Formula & System & Method & Cd 5s character of the orbital vacated on vertical ionization [%] & F 2p character of the orbital vacated on vertical ionization [%] & Proportion of the orbital vacated on vertical ionisation lying outside the occupied shells of the free atoms [%] & r$_{rms}$ of the orbital vacated on vertical ionisation [Å] \\
\hline
gaseous CdF & name: cadmium monofluoride & ωB97M-V//ωB97X-D3(BJ) & 75 & 12 & 11 & 1.7 \\